DFT results

Within HSE03, LiFeI4 [P2/m] (spins ferromagnetic) is found to have a magnetization M of 0.8 μB per atom. Hg6S4SeTe [P3m1] (-3% uniaxial strain along [11-20]) was studied in PBEsol, where its volume equals 27 A^3/atom. In2CuVS4 [Amm2] was studied in TASK, where its magnetization M equals 0.3 μB per atom. Within AM05, In2GeS [Pmn21] (remark: doubtful: it includes the strain energy of another functional's geometry) is found to have a relative energy E_rel (reference: I-42d ordering) of 36.09 meV atom⁻¹. Ru4NiAl3 [P4/mmm] was studied in PBEsol, where its DOS near E_F (about ±0.4 eV) equals 0.803 states/eV per atom. Within PBEsol, NbMoW2Ru4Co8 [I4mm] (at 5 GPa) is found to have a volume of 12 A^3/atom. Within PBEsol, MnFeNi6 [P4/mmm] is found to have a ΔH_f of -0.1 eV/atom. Within PBEsol+D3(BJ), AgCd2GaS4 [Pmn21] is found to have a reciprocal of the direction-averaged inverse hole effective mass of 0.419 m₀. VSe [P63/mmc] was studied in r2SCAN+SOC (remark: not the ground state), where its computed VBM–CBM gap equals 0.0 eV. MoFeIr2 [P4/mmm] (+2.4% uniaxial strain along [001], other dimensions held) was studied in optB86b-vdW, where its DOS near E_F (about ±0.2 eV) equals 0.773 states/eV per atom, its mean Fermi speed equals 3.914 10⁵ m/s, its elastic strain energy equals 12.40 meV atom⁻¹ and its uniaxial stress (+ tensile, − compressive) equals 12.03 GPa. ordered La2Co2Al0.5Ga0.5 [C2] was studied in PET-OMat-S (machine-learned potential), where its ΔH_f equals -0.3 eV/atom. Within HSE06, ordered In0.5Al0.5S [I-42d] is found to have a computed VBM–CBM gap of 2.3 eV. NbNi2Al8 [Immm] (+4.5% biaxial strain parallel to (100)) was studied in r2SCAN, where its volume equals 16 A^3/atom. Ba2PdTe [R-3m] was studied in r2SCAN, where its volume equals 39 A^3/atom. HgCdZnSe3 [Imm2] was studied in PBEsol, where its volume equals 26 A^3/atom. Within LDA, InSe [I4/mmm] is found to have a ΔH_f of -0.5 eV/atom. In experiments on InSe (phase not stated), the formation enthalpy is -28 kcal/mol (298 K).